optB88-vdW//r2SCAN+rVV10 gives the reaction NH2* + aniline → NHPh* + NH3 on α-cristobalite SiO2(101) with a surface NH2 density of 4.9 nm⁻² (A = 1.63 nm² per cell) (remark: not checked against measurements; the slab has a lower form; the surface is metastable, as it has a lower form) an E(adsorbed products) − E(separated reactants) of -0.77 eV, a ΔE_rxn (separated reactants → separated products) of -0.31 eV and a desorption energy E_des of the gas-phase product of 0.46 eV.
r2SCAN on r2SCAN+rVV10 geometries predicts that a surface Cu atom (bonded to 9 Cu, and to Zr of the adsorbate; 0.3 Å below the adsorbate-free surface's top heavy atom) beside intact adsorbed ZrBr4 on bare Cu(111) (coverage 1.14 per nm²) has a ground-state partial charge on Cu from Bader analysis of -0.39 e and a Cu Bader charge (core-hole state, incl. hole charge) of 0.06 e.